DFT results

Compound & Space group & Case & Method & Remark & CBM depth below vacuum [eV] & measured \\
\hline
Ga2SeS & P3m1 & sheet, 4 layers & RPBE+D3 & - & 3.7 & - \\
boron thiophosphate(100) surface & I$\bar{4}$ & 7.9 Å film & PW91 & - & 3.6 & - \\
zinc telluride(110) surface & F$\bar{4}$3m & 8.7 Å film & HSE06@PBE & - & 3.1 & ZnTe (F-43m): electron affinity 3.5 eV (approximate value) \\
calcium hydride fluoride(110) surface & F$\bar{4}$3m & 9.5 Å film & PBE & - & 1.0 & - \\
rock salt barium selenide(001) surface & - & 16.4 Å film & PBEsol & - & 2.5 & BaSe (cubic, Fm-3m): electron affinity 0.95 eV (298 K) \\
W2MoS6 & - & neutral Mo-on-W antisite (site 1 of 2) in a sheet, 27-atom cell & PBE & - & 4.0 & - \\
α-V2O5 & Pmmn & (010) surface, 17.5 Å film & revTPSS & - & 5.5 & V2O5 (Pmmn): electron affinity 6.46 eV \\
Ga3Al2As3Sb2 & R3m & (11-20) surface, 4.1 Å film & PBEsol & - & 3.7 & - \\
ordered Mg$_{0.5}$Zn$_{0.5}$O(010) surface & C2/m & 4.6 Å film & PBE & - & 4.3 & - \\
ordered In$_{0.5}$Ga$_{0.5}$AlO$_3$(10$\bar{1}$0) surface & P$\bar{3}$m1 & 11.0 Å film & PBEsol & - & 4.3 & - \\
hexagonal GaInO$_3$(10$\bar{1}$0) surface & - & 5.8 Å film & PBEsol+D3(BJ) & - & 5.1 & - \\
AlOCl & Pmmn & sheet, 1 layer & HSE06@PBE & - & 1.4 & - \\
In2AlP3 & P-3m1 & (10-10) surface, 6.6 Å film & PBE & - & 4.1 & - \\
In4P2AsSb & Cm & (010) surface, 8.7 Å film & r²SCAN & - & 4.0 & - \\
ordered SnS$_{0.5}$Se$_{0.5}$ & Pmc2$_1$ & isolated sheet, 2 layers & PBE0@PBE & doubtful & 3.1 & - \\
β-cesium chloride(110) surface & - & 7.3 Å film & HSE06 & - & 1.2 & - \\
Br$_6$NiSn & R3 & isolated sheet, 2 layers & PBEsol & - & 5.2 & - \\
GaIn$_5$Se$_3$Te$_3$ & - & isolated sheet & LDA & doubtful & 4.5 & - \\
anatase titanium dioxide(110) surface & - & 8.0 Å film & PBE+U & - & 3.7 & TiO2 (anatase, I41/amd): electron affinity 3.9 eV \\
ordered Sc$_{0.5}$Ga$_{0.5}$N(11$\bar{2}$0) surface & R$\bar{3}$m & 4.7 Å film & PBEsol & - & 3.7 & - \\
ordered Ga$_{0.25}$Al$_{0.75}$N(11$\bar{2}$0) surface & P3m1 & 4.7 Å film & PBEsol & - & 3.7 & - \\
zinc-blende BP & F-43m & (110) surface, 14.4 Å film & HSE06 & - & 4.8 & - \\
Al$_2$As$_2$GaP(100) surface & I$\bar{4}$m2 & 6.0 Å film & HSE06@PBE & - & 4.8 & - \\
HfSiC2 & R3m & (11-20) surface, 5.0 Å film & RPBE & - & 3.5 & - \\